BEEF-vdW on rev-vdW-DF2 geometries gives an ordered monolayer of the phosphonic acid C11H23O3P (R-PO(OH)2 → RPO3H* + ½ H2, R = undec-10-enyl) on clean platinum (111) surface (remark: not checked against measurements; a small difference, which magnifies errors) a differential reaction energy per molecule from 3.75 to 4.28 molecules/nm² (negative = favorable) of -0.4 eV. BEEF-vdW on rev-vdW-DF2 geometries gives an ordered monolayer of the phosphonic acid C12H11O3P (R-PO(OH)2 → RPO3H* + H*, R = biphenyl-4-yl, H* on a surface anion) on unpassivated (110) face of rutile-structured TiO2 (remark: not checked against measurements; sensitive to the slab's thickness; a small difference, which magnifies errors; at one density or more, protons moved, so the layer isn't quite the equation's product) a differential reaction energy per molecule from 2.61 to 3.49 molecules/nm² (negative = favorable) of -1.7 eV.